First-principles data

r2SCAN+D3(BJ) predicts that orthorhombic GeSiTi (Fdd2, #43) has a DOS within ~0.4 eV of E_F of 0.325 states/eV per atom.
r2SCAN+SOC predicts that hexagonal MoTe4Zr (P-6m2, #187) has a DOS within ~0.4 eV of E_F of 0.325 states/eV per atom.
DFT-LDA gives Ta incorporated on the vanadium sublattice (Ta_V) in monoclinic HfMo2V (P2/m, #10) (25% Ta) a DOS within ~0.4 eV of E_F of 1.004 states/eV per atom.
rev-vdW-DF2 gives N incorporated on the O sublattice (N_O) in cubic perovskite BaMoO3 (Pm-3m, #221) (16.7% N) a DOS within ~0.4 eV of E_F of 0.346 states/eV per atom.
r²SCAN gives WC-type tantalum nitride a DOS within ~0.4 eV of E_F of 0.037 states/eV per atom.
GGA-PBEsol predicts that rhombohedral HfNOTi (R3m, #160) has a DOS within ~0.4 eV of E_F of 0.414 states/eV per atom.
DFT-LDA gives AlB2-type TiB2 (P6/mmm) a DOS within ~0.4 eV of E_F of 0.131 states/eV per atom.
r²SCAN gives a neutral Hf vacancy (V_Hf) in monoclinic ordered Hf0.5Ti0.5IrSi2 (Pm, #6) (32-atom cell) a DOS within ~0.4 eV of E_F of 0.470 states/eV per atom.
vdW-DF2 gives tetragonal MoSi3V4 (I4/mcm, #140) a DOS within ~0.4 eV of E_F of 0.817 states/eV per atom.
GGA-PBE predicts that a neutral C vacancy (V_C) (2-fold site) in rhombohedral CGa4 (R-3m, #166) (30-atom cell) has a DOS within ~0.4 eV of E_F of 0.307 states/eV per atom.
DFT-LDA gives a neutral N vacancy in Ca4In2N (I41/amd) (28-atom cell) a DOS within ~0.4 eV of E_F of 0.358 states/eV per atom.
r²SCAN predicts that orthorhombic HgSnTi2 (Pmmm, #47) has a DOS within ~0.4 eV of E_F of 0.750 states/eV per atom.
rev-vdW-DF2 predicts that Cl incorporated on the Se sublattice (Cl_Se) in 1T-platinum diselenide (P-3m1, #164) (1 in 18) has a DOS within ~0.4 eV of E_F of 0.298 states/eV per atom.
GGA-PBE predicts that Zn incorporated on the Al sublattice (Zn_Al) in orthorhombic AlAsNi2 (Pmn21, #31) (under -0.8% of biaxial strain in the (001) plane (on the ordered crystal's own axes), 12.5% Zn) has a DOS within ~0.4 eV of E_F of 0.373 states/eV per atom.
PBEsol+SOC gives tetragonal AgGa2Hf (P4/mmm, #123) a DOS within ~0.4 eV of E_F of 0.356 states/eV per atom.
DFT-LDA gives a neutral Si vacancy (V_Si) in A15 trimolybdenum silicide (Pm-3n, #223) (32-atom cell) a DOS within ~0.4 eV of E_F of 0.470 states/eV per atom.
GGA-PBEsol predicts that neutral antisite As on the Bi sublattice (As_Bi) (site 2 of 7) in trigonal AsBi7Se4 (P3m1, #156) (36-atom cell) (remark: doubtful) has a DOS within ~0.4 eV of E_F of 0.455 states/eV per atom.
GGA-PBEsol gives fluorite-type CoSi2 (Fm-3m) a DOS within ~0.4 eV of E_F of 0.326 states/eV per atom.
optB86b-vdW predicts that cubic Al4CuO8Zn (F-43m, #216) (remark: doubtful) has a DOS within ~0.4 eV of E_F of 0.240 states/eV per atom and a spin polarization near the Fermi level of -76.94 %.
RPBE gives tetragonal NiRuSi4 (P4/mmm, #123) a DOS within ~0.4 eV of E_F of 0.343 states/eV per atom.
LAK predicts that orthorhombic CNTaW (Pmm2, #25) has a DOS within ~0.4 eV of E_F of 0.076 states/eV per atom.
r2SCAN+rVV10 gives tetragonal Ge2MgY2 (P4/mbm, #127) a DOS within ~0.4 eV of E_F of 0.266 states/eV per atom.
PW91 gives IrRu (R-3m) a DOS within ~0.4 eV of E_F of 0.926 states/eV per atom.
DFT-LDA gives a neutral W vacancy (V_W) in orthorhombic ordered W0.5Mo0.5Si2 (Cmmm, #65) (48-atom cell) a DOS within ~0.4 eV of E_F of 0.100 states/eV per atom.